First-principles data

1. gaseous MoOFCl, name: chlorofluorooxomolybdenum: r²SCAN-D4//ωB97X-D3(BJ) (remark: not checked against measurements) vertical ionization energy 9.48 eV, adiabatic ionization energy 9.15 eV, vertical electron affinity 1.61 eV, adiabatic electron affinity 1.72 eV, anion vertical detachment energy 1.78 eV
2. gaseous W(N2), name: (dinitrogen)tungsten: B2GP-PLYP-D3(BJ)//ωB97X-D3(BJ) (remark: not checked against measurements; includes a large, rough spin-orbit shift; a ground state's spin is unsure) vertical ionization energy 7.01 eV, adiabatic ionization energy 6.99 eV, vertical electron affinity 0.57 eV
3. gaseous ZrCl(OH)2, name: chlorodihydroxozirconium: B2GP-PLYP-D3(BJ)//ωB97X-D3(BJ) (remark: not checked against measurements) vertical ionization energy 7.07 eV, adiabatic ionization energy 6.88 eV, vertical electron affinity 0.51 eV, adiabatic electron affinity 0.63 eV, anion vertical detachment energy 1.11 eV
4. gaseous Ru(dmpd), name: (2,4-dimethylpentadienyl)ruthenium: PBE0-D3(BJ)//ωB97X-D3(BJ) (remark: not checked against measurements) vertical ionization energy 5.71 eV, adiabatic ionization energy 5.55 eV, vertical electron affinity 0.43 eV, adiabatic electron affinity 0.57 eV, anion vertical detachment energy 0.63 eV
5. gaseous CrO2, name: chromium dioxide: CCSD(T)//ωB97X-D3(BJ) (remark: not checked against measurements) vertical ionization energy 10.38 eV, vertical electron affinity 2.25 eV, adiabatic electron affinity 2.44 eV
6. gaseous Mo(O)MeCl, name: chloro(methyl)oxomolybdenum: ωB97M-V//ωB97X-D3(BJ) (remark: not checked against measurements) vertical ionization energy 9.23 eV, adiabatic ionization energy 8.47 eV, vertical electron affinity 1.52 eV, adiabatic electron affinity 1.64 eV, anion vertical detachment energy 1.69 eV
7. gaseous Ta(O)Me3, name: trimethyloxotantalum: CCSD(T)//ωB97X-D3(BJ) (remark: not checked against measurements) vertical ionization energy 10.25 eV, adiabatic ionization energy 9.53 eV, adiabatic electron affinity 0.25 eV, anion vertical detachment energy 0.81 eV
8. gaseous AsHBr2, name: dibromoarsine: B2GP-PLYP-D3(BJ)//ωB97X-D3(BJ) vertical ionization energy 9.86 eV